Simulation summary

crystal	symmetry	system	theory	remark	result
PtAg3	P-6m2	-	EAM (force field)	-	polycrystalline shear modulus in the Voigt-Reuss-Hill approximation 42.84 GPa; VRH Young's modulus 116.2 GPa; C11 222.0 GPa; C12 124.8 GPa; C13 80.60 GPa; C33 205.6 GPa
In4Rh3	R-3m, #166	(0001) face, slab thickness = 14.5 Å	HSE06	doubtful	E_vac − E_F 4.21 eV
AlInSi2Sr3	Imm2, #44	(1 0 0) face, slab thickness = 8.5 Å	PBEsol	-	average DOS within approximately ±0.2 eV of the Fermi level 0.528 states/eV per atom
AlGa6In5O18	P1, #1	-	HSEsol	-	computed energy gap 3.50 eV